- 4H-SiC in P63mc, pair made of carbon on the silicon site and vanadium substituting for silicon, 4H polytype, charge -1, spin 1, on the quasi-cubic site of Si and the quasi-cubic site of Si, about C1 symmetry, nucleus: Si with 4 C at 1.85 to 1.91 Å, 3.17 Å from the atom with the most spin: PBEsol on HSE06 geometries (remark: the isotropic part lacks core polarization) isotropic hyperfine constant a(²⁹Si) -18.7 MHz, anisotropic ²⁹Si hyperfine constant b (A∥ = a + 2b) -0.75 MHz
- diamond cubic Si in Fd-3m, Au on Si's site next to interstitial vanadium (V, which isn't a vacancy), charge 0, spin 1, about C3v symmetry, nucleus: Si with 4 Si at 2.32 to 2.42 Å and 1 V at 2.51 Å, 2.51 Å from the atom with the most spin, mean of 3 alike: DD-PBE0 on HSE06 geometries (remark: the isotropic part lacks core polarization) isotropic hyperfine constant a(²⁹Si) 23.3 MHz, anisotropic ²⁹Si hyperfine constant b (A∥ = a + 2b) 1.64 MHz
- alpha-quartz SiO2, Mg_Si–Cu_i, charge +2, spin 3/2, about C1 symmetry, nucleus: Si with 4 O at 1.59 to 1.68 Å, 1.68 Å from the atom with the most spin: DD-PBE0 on HSE06 geometries (remark: the isotropic part lacks core polarization) isotropic hyperfine constant a(²⁹Si) 11.4 MHz, anisotropic ²⁹Si hyperfine constant b (A∥ = a + 2b) 0.29 MHz
- Si2N2O in Cmc21, Co_Si center, charge +1, spin 3, about C1 symmetry, nucleus: Si with 1 O at 1.63 Å and 3 N at 1.71 Å, 3.18 Å from the atom with the most spin: DFT-HSE06 (remark: the isotropic part lacks core polarization) isotropic hyperfine constant a(²⁹Si) -1.82 MHz, anisotropic ²⁹Si hyperfine constant b (A∥ = a + 2b) -0.76 MHz